## freestanding (-111)-oriented monoclinic HfO2 (P21/c) thin film with a thickness of 5 cation layers, with 1 adsorbed H2O per face in a 44 Å² surface unit cell
LDA on r2SCAN+rVV10 geometries results
remark: the same calculation in r2SCAN+rVV10 missed its lab check
surface energy (mean of both faces, relative to the crystal and free H2O at 0 K): 0.71 J/m²
energy change from the bare film (per H2O taken up, negative if favorable): -1.856 eV